A neutral In vacancy in InBTeF4 (F-43m) (28-atom cell) was studied in PW91 (remark: doubtful: the average over energy may be far from the value at the Fermi level itself, and can even change the other way), where its D(E) averaged from about 0.4 eV below to about 0.4 eV above E_F equals 0.379 states/eV per atom.

Within GGA-PBE, a C_N center (site 1 of 4) in GaAl5N4As2 (P3m1) (1-in-16 replacement) is found to have a D(E) averaged from about 0.4 eV below to about 0.4 eV above E_F of 0.107 states/eV per atom.

TiNb3C2N2 (P3m1) was studied in MS2, where its D(E) averaged from about 0.4 eV below to about 0.4 eV above E_F equals 0.508 states/eV per atom.

Within DFT-LDA, V substituting for Nb in HfNbS4 (P-3m1) (1 in 4) is found to have a D(E) averaged from about 0.4 eV below to about 0.4 eV above E_F of 0.360 states/eV per atom, a spin polarization around the Fermi energy of 11.43 %, a total magnetization of the cell of 1.406 μB and a largest local magnetic moment (spin contribution) of 1.079 μB.